DFT results

Compound, Space group, Theory, Remark, ΔEf [eV atom⁻¹]
Y₂SiS, I4₁/amd, HSE06, doubtful: it includes the strain energy of another functional's geometry, -1.60